Computed values

InGaSeTe (space group R3m) / PET-OMAD-S+D3(BJ) (machine-learned potential) / bulk elastic modulus: 35 GPa
Pb4SSeTe2 (space group R3m) / DFT (LDA) / bulk elastic modulus: 54 GPa
InGaNAs (space group P3m1) / PET-MAD-S 1.6 (machine-learned potential) / bulk elastic modulus: 90 GPa
LaSiGeNbO8 (space group I-4m2) / MACE-MPA-0 (machine-learned potential) / bulk elastic modulus: 146 GPa
Co4Cu (space group Immm) / MEAM (force field) / bulk elastic modulus: 176 GPa
Sc2AlGaO6 (space group R3) / MACE-MPA-0 (machine-learned potential) / bulk elastic modulus: 175 GPa
Al4SbAs3 (space group P-43m) / DFT (PBEsol) / bulk elastic modulus: 67 GPa
Sn2S3Se (space group R-3m) / MACE-MPA-0+D3(BJ) (machine-learned potential) / bulk elastic modulus: 48 GPa
MoO3 (space group P4/nmm) / CHGNet 0.3.0 (machine-learned potential) / bulk elastic modulus: 95 GPa
Zn2SiGeAs4 (space group I-4) / PET-OMAD-S+D3(BJ) (machine-learned potential) / bulk elastic modulus: 74 GPa
Cd3HgSeS3 (space group Pm) / Stillinger-Weber (force field) / bulk elastic modulus: 61 GPa
SnSi3C4 (space group P-43m) / DFT (PBE) / bulk elastic modulus: 186 GPa